Simulation summary

[LAK on r²SCAN geometries] amorphous form of InGaZnO4, O atom (bonded to 1 Ga and 2 Zn; 3.86 Å from the defect) at an O vacancy holding one H (charge +1; as H on metal; the missing O was bonded to 2 Ga and 1 Zn; nearest metals Ga at 1.9 Å, Zn at 2.4 Å, Ga at 2.9 Å, Ga at 3.0 Å and In at 3.5 Å) (remark: such values missed their lab check; a learned potential made the glass): quadrupole coupling C_Q of ¹⁷O = 4.94 MHz